Crystal	Case	Method	Remark	Result
amorphous ternary oxide containing gallium and zinc in a mole ratio of 2 to 1	O atom (bonded to 1 Ga and 2 Zn at 1.83 to 1.93 Å), defect-free, quenched sample 2	r2SCAN	such values missed their lab check; a learned potential made the glass	¹⁷O quadrupolar coupling constant C_Q 5.78 MHz; quadrupolar asymmetry 0.36
surface reaction Al(CH₃)₂_ads → Al(CH₃)_ads + CH₃_ads over Cu(111)	-	rev-vdW-DF2	this method missed its lab check	activation energy (E_a) relative to the adsorbed reactant state 0.53 eV
Ce-doped antipolar orthorhombic Pbca HfO₂ with 6.25% of the cation sites occupied by Ce	clamped to the polar phase's (001) plane at -3% biaxial strain, in its own lowest orientation, one quasi-random Hf30Ce2O64 cell	r2SCAN	not checked against measurements	short lattice constant of the pseudocubic cell 4.906 Å; middle pseudocubic lattice parameter 5.110 Å; longest edge of the pseudocubic cell 5.296 Å
Pt(CO)₂ + NH₃ dissociation channel of the isolated Pt(CO)₂(NH₃) molecule	-	B2GP-PLYP-D3(BJ)//ωB97X-D3(BJ)	not checked against measurements	BDE at 0 K 0.50 eV